Computed values

We ran HSE06 on N2VY (space group P6_3/mmc) and found that its calculated widest gap near the Fermi level is 0.324 eV and its calculated gap between filled and empty levels is 0.324 eV. When Ca3Mg2Cu2P4 (space group P-3m1) is calculated with HSE06, the calculated widest gap near the Fermi level is 0.989 eV and the calculated gap between filled and empty levels is 0.989 eV. When substitutional H on the O site (H_O) (site 1 of 4) in La3O6Sc (space group Cmc2_1) (1 in 24) is calculated with RS-DDH (remark: doubtful: the cells may differ in a second way, such as a distortion that only some of them made, so their differences needn't come from the stated change), the calculated widest gap near the Fermi level is 4.408 eV and the calculated gap between filled and empty levels is 1.278 eV. We ran r²SCAN on substitutional Lu on the Sn site (Lu_Sn) in ilmenite cadmium metastannate (1 in 8) and found that its calculated widest gap near the Fermi level is 1.796 eV and its calculated gap between filled and empty levels is 0.000 eV. Measurements on undoped CdSnO3 (ilmenite, R-3) find a band gap of 3.07 eV.